Calculated properties

NiAgIn₄ in #125, (1+1) SL
functional: GGA-PBEsol
mean atomic volume: 19.8 A^3/atom

NiPtZn6 in P4/nmm, 2 + 2 superlattice
functional: vdW-DF3-opt2
mean atomic volume: 13.3 A^3/atom

Ca₄CdSn₂ in #166
functional: r²SCAN
a-axis length: 5.386 Å
lattice parameter c: 26.30 Å
density: 3.846 g/cm^3
average nearest-neighbor distance ⟨dNN⟩: 3.271 Å
average distance between Sn and its 8 nearest neighbours: 3.295 Å

Zr₆FeSe₂ in #189
functional: GGA-PBEsol
formation energy from the elements: -0.76 eV/atom

AlAg in #187, (3+3) SL
functional: r²SCAN
electronic DOS in a window of about ±0.4 eV centered on the Fermi energy: 0.313 states/eV per atom

YNi₄In in #216
functional: r²SCAN
a-axis length: 6.994 Å
density: 8.514 g/cm^3
average nearest-neighbor distance ⟨dNN⟩: 2.599 Å
average distance between Ni and its 6 nearest neighbours: 2.473 Å
experimental value: a = 7.034 Å (MgCu4Sn type)

Mg₂Sn₂SbPAs₂ in #1, (1+1) SL
functional: GGA-PBEsol
formation energy from the elements: -0.22 eV/atom

NiPtCu₆ in #129, (2+2) SL
functional: GGA-PBEsol
589 nm reflectivity: 66.00 %
optical constant n at 589 nm: 2.194
extinction coefficient k at 589 nm: 3.951
optical constant n at 193 nm: 1.213
extinction coefficient k at 193 nm: 1.772

Cs₅KAs₂ in #187
functional: r²SCAN
a-axis length: 6.160 Å
lattice parameter c: 11.40 Å
density: 3.782 g/cm^3
average nearest-neighbor distance ⟨dNN⟩: 3.675 Å
average distance between As and its 11 nearest neighbours: 3.861 Å

PdAl₂ in #225
functional: HSE
remark: doubtful: it includes the strain energy of another functional's geometry
formation energy from the elements: -0.72 eV/atom

Sr₂AgHgBi₂ in #156, (1+1) SL
functional: PET-MAD-S 1.6 (machine-learned potential)
Debye temperature derived from elastic moduli: 151.4 K

Ca₂MgBeSb₂H₂ in #156, (1+1) SL
functional: GGA-PBEsol
mean atomic volume: 19.1 A^3/atom